| crystal | case | functional | remark | result |
|---|---|---|---|---|
| a-Si3N4 slab terminated by NH2 (4.3 nm⁻²) and NH (4.3 nm⁻²) | Mo(CO)6 adsorbed on a full inhibitor layer of methanesulfonic acid (bound by MeSO3H + NH2* → CH3SO3* + NH3; 3.4 per nm²), lateral cell area: 1.16 nm² | transition-state theory on ωB97M-V//r2SCAN+rVV10 | not checked against measurements; one patch of a glass that a learned potential made; the slab has a lower form; with estimated vibrations | Arrhenius activation energy of molecular desorption (250 °C) 0.62 eV; log10 of the rate constant of molecular desorption in s⁻¹ (150 °C) 9.0; log10 of the rate constant of molecular desorption in s⁻¹ (250 °C) 10.5; log10 of the rate constant of molecular desorption in s⁻¹ (350 °C) 11.4 |
| amorphous phase of In-Ga-Zn-O with 1:1:2 cation stoichiometry | In atom (bonded to 5 O at 2.07 to 2.27 Å), defect-free quenched configuration #5 | LAK on r2SCAN geometries | such values missed their lab check, which had only other elements; a learned potential made the glass | quadrupole coupling C_Q of ¹¹⁵In -179 MHz |
| polar orthorhombic (Pca21) Hf0.5Zr0.5O2 with Ba on 3.12% of the cation sites and compensating vacancies on 1.56% of the O sites | (001) film at -3% biaxial strain, one quasi-random Zr16Hf15BaO63 cell, single domain, axis 1 the long one and 3 along the polarization as counted from fluorite | r²SCAN | not checked against measurements | piezoelectric constant e31 -0.70 C/m²; piezoelectric constant e32 -1.91 C/m²; piezoelectric constant e15 -0.02 C/m²; piezoelectric constant e24 0.79 C/m² |
| an isolated pair of neutral Mg and Al atoms | lowest electronic state found, head-on collision, by centre-of-mass energy | scalar-relativistic PBE0 | not checked against measurements | distance of closest approach (at 1000 eV) 0.3556 Å; distance of closest approach (at 3000 eV) 0.2186 Å |
| bare Si(100), with buckled dimers (p(2×2)) versus amorphous Si3N4 with 4.3 NH2 and 4.3 NH per nm² | initial uptake of Si2H6 with no inhibitor, partial pressure of the precursor: 10 Pa | transition-state theory on rev-vdW-DF2//r2SCAN+rVV10 (no better than guessing on published processes) | this method missed its lab check on sticking probabilities; first steps on ideal surfaces, not a film's selectivity; one patch of a glass that a learned potential made; the slab has a lower form; this approach missed its lab check on selectivity; uptake on Si3N4 may be too low | log10 of the uptake rate on bare Si over that on Si3N4 (400 °C) 7.7 |
| monoclinic hafnium dioxide | v_O, charge -2, spin 1, on the O site with 4 Hf at a mean 2.20 Å, about C1 symmetry, nucleus: Hf with 6 O at 2.10 to 2.26 Å, with the most spin | DD-PBE0 on HSE06 geometries | hardly checked against measurements for such a metal; the ground state is unsure; the orbital term is left out, and may be large; the isotropic part lacks core polarization | isotropic ¹⁷⁷Hf hyperfine coupling a 24.6 MHz; axial ¹⁷⁷Hf hyperfine coupling b (A∥ = a + 2b) -3.02 MHz |
| Pca21-phase ZrO2 doped with 3.12% Al and 3.12% Gd (cation-site basis) and containing 1.56% compensating O vacancies (O-site basis) | no applied stress, one quasirandom Zr30AlGdO63 supercell, single-domain homogeneous reversal by way of the T phase (P4_2/nmc) | LDA | not checked against measurements | switching barrier 18.5 meV per formula unit; energy of the reversed state relative to the start, with the dopants left in place 7.8 meV per formula unit; spontaneous polarization (half the charge switched along c) 46.8 μC/cm² |
| hydrogenated a-SiCN containing 39 atom % H (Si36N22C28H54 supercell) | reaction Si-CH3 + HCl → Si-Cl + CH4 of one molecule with one Si-CH3 bond, at one 1.87 Å bond picked as typical, with the attacked Si bonded to 1 H and 3 C, and the leaving C to 3 H and 1 Si at angles of 105°, 113° and 114° to the bond, with the molecule beside it, before it reacts | r2SCAN+rVV10 | the glass is a bond-switching model | distance from the attacked Si to the leaving C 1.87 Å; distance from the attacked Si to the molecule's Cl 5.20 Å; distance from the molecule's Cl to the transferred H 1.37 Å; distance from the leaving C to the transferred H 5.12 Å |